| crystal | space group | theory | VRH shear modulus G [GPa] | isotropic Young's modulus in the Voigt–Reuss–Hill (VRH) scheme [GPa] | elastic stiffness coefficient c11 [GPa] | elastic stiffness coefficient c12 [GPa] | elastic stiffness coefficient c13 [GPa] |
|---|---|---|---|---|---|---|---|
| Ti2N2O | I4/mmm | WC | 42.16 | 117.3 | 218.0 | 187.7 | 136.2 |